Calculated properties

* ordered HgSe0.125Te0.875 (Pmm2, no. 25): Stillinger-Weber (force field) bulk modulus 43 GPa